Simulation summary

- CrWTiHf2N5 (Imm2): r2SCAN meta-GGA (remark: doubtful: the cell and its end members may not have kept one structure) alloy formation enthalpy from the Imm2 parent compounds Cr2TiHf2N5 and W2TiHf2N5 1.570 meV/atom